Formula & Space group & Case & Functional & Remark & Result \\
\hline
RuCuAl4 & R-3m & (11-20) surface, 4.1 Å film & PBEsol & doubtful: it includes the strain energy of another functional's geometry & surface energy γ 1.51 J/m2 \\
Bi$_2$SbAsSe$_3$Te$_3$ & Pm, monoclinic & - & PET-OMat-S+D3(BJ) (machine-learned potential) & - & compression modulus 39 GPa \\